Calculated properties

rutile VO₂, +1% biaxial strain in the (001) plane by MACE-MPA-0 (machine-learned potential) => strain energy 1.588 meV atom⁻¹, avg. in-plane stress (+ = tension) 2.344 GPa
ordered Mg₀.₅Zn₀.₅O (Cm), -0.5% biaxial strain in the (010) plane by DFT (PBEsol) => strain energy 0.343 meV atom⁻¹, avg. in-plane stress (+ = tension) -0.831 GPa